Calculations on LaPtGe₃ (I4mm) (+1.5% strain applied along the [001] axis) with r²SCAN yield a lattice parameter a of 4.518 Å, a unit cell dimension c of 10.00 Å, a ρ_calc of 8.975 g cm⁻³, an average nearest-neighbour interatomic distance of 2.647 Å, a shortest center-to-vertex distance in the Ge coordination polyhedron of 2.478 Å and a longest Ge–neighbour distance in the first coordination sphere of 2.684 Å.